formula, symmetry, functional, volume [Å³/atom]
HgRhMg5, #12, SOGGA, 20
Nb2ZrBaO8, #164, r²SCAN+D3(BJ)-ATM, 18